Calculated properties

At the HSE06 hybrid DFT level, UO2F2 [R-3m] (carriers: electrons, level: amset-hse06, length: 12, thickness: 3, oxide: 0.7, gates: 2, supply: 0.6, off: -8, mobility: 1.22) shows a rate at which polar phonons scatter the channel's electrons of 99.8 per ps.